Simulation summary

crystal  system  functional  remark  migration volume (positive if pressure raises the barrier) [Å³]  slope of the migration barrier with tensile biaxial strain in the (001) plane [meV/%]  slope of the migration barrier with tensile strain under uniaxial stress along [100] (minimum over orientations) [meV/%]  slope of the migration barrier with tensile strain under uniaxial stress along [100] (maximum over orientations) [meV/%]
4H-SiC  Gaᵢ diffusion, path: the lowest for long-range travel within one plane, charge +1  HSE  a rival form or path lies close; not checked against measurements  1.9  -13  -24  25